DFT results

Compound & Space group & Theory & r2SCAN Reuss-averaged bulk modulus at room temperature [GPa] \\
\hline
cubic Fe$_9$Co$_7$ & Pm$\bar{3}$m & r2SCAN, Reuss's bound at 300 K & 196.4 \\
rhombohedral ordered Ga$_{0.5}$Al$_{0.5}$Sb & R3m & r2SCAN+rVV10, Reuss's bound at 300 K & 55.2 \\
orthorhombic YCu$_2$ & Imma & r2SCAN, Reuss's bound at 300 K & 78.4 \\
tetragonal TiNi$_4$P$_2$ & P4$_2$/mnm & r2SCAN, Reuss's bound at 300 K & 198.2 \\
olivine-type CaYGaO4 & Pnma & r2SCAN, Reuss's bound at 300 K & 124.2 \\
orthorhombic YTi$_4$N$_6$ & Cmcm & r2SCAN, Reuss's bound at 300 K & 225.3 \\
orthorhombic Gd$_3$GaO$_6$ & Cmc2$_1$ & r2SCAN, Reuss's bound at 300 K & 138.3 \\
orthorhombic SrZn$_2$O$_3$ & Cmc2$_1$ & r2SCAN, Reuss's bound at 300 K & 109.9 \\
tetragonal ZrOTe & P4/nmm & r2SCAN+rVV10, Reuss's bound at 300 K & 34.1 \\
Zn3Cr3O8 & R-3m & r2SCAN, Reuss's bound at 300 K & 185.6 \\
hexagonal ordered Hf$_{0.375}$Zr$_{0.625}$N & P$\bar{6}$m2 & r2SCAN, Reuss's bound at 300 K & 257.3 \\
orthorhombic Pr$_4$CoNi & Pmc2$_1$ & r2SCAN, Reuss's bound at 300 K & 44.2 \\